| compound | space group | case | theory | remark | result |
|---|---|---|---|---|---|
| nickel monogermanide | P213 | +2% [111] uniaxial strain, lateral dimensions fixed | r2SCAN | doubtful: the average over energy may be far from the value at the Fermi level itself, and can even change the other way | density of states within about 0.2 eV of the Fermi energy 0.395 states/eV per atom |
| ordered Hf0.5Zr0.5Ta0.5Nb0.5Sn | C2 | - | r2SCAN | - | lattice parameter along the a axis 5.731 Å; b lattice parameter 15.35 Å; c-axis length 4.037 Å; mass per unit volume 10.28 g/cc; mean NN distance 2.893 Å |
| ordered Nb3As0.75P0.25 | Fm-3 | - | PET-MAD-S 1.6 (machine-learned potential) | - | polycrystalline shear modulus in the Voigt-Reuss-Hill approximation 83.94 GPa; E_Hill 212.0 GPa; elastic modulus C11 282.9 GPa; elastic modulus C12 82.28 GPa; elastic modulus C44 74.52 GPa; Hill-averaged Poisson ratio 0.263 |
| R-diniobium pentoxide | - | (010) biaxial strain, ε = -2% | PBEsol | - | hole effective mass (harmonic mean over directions) 1.910 m_0; elastic strain energy 11.43 meV atom⁻¹; half-trace of the in-plane stress tensor (compression negative) -6.606 GPa |